When interstitial O near the interface of SiO2 on Si0.5Ge0.5(001) strained to Si (0.4 Å into the Si0.5Ge0.5 from interface 1, bonded to 1 Ge + 1 Si at charge 0) is calculated with r2SCAN (remark: one site in one model; shallow levels aren't counted; includes a wider rearrangement of the stack), the q (E_VBM ≤ EF ≤ E_CBM, Si0.5Ge0.5) is 0.00 e.